Computed values

Within derived from diffusion Monte Carlo on cohesion (with LDA's fixed nodes, against r2SCAN), Sc2SeS2 (space group Immm) is found to have a cohesive-energy reduction from diffusion quantum Monte Carlo of 0.12 eV per atom.

fluorite-type strontium chloride (space group Fm-3m, cubic) was studied in derived from diffusion Monte Carlo on cohesion (with LDA's fixed nodes, against r2SCAN+rVV10), where its cohesive-energy reduction from diffusion quantum Monte Carlo equals 0.10 eV per atom.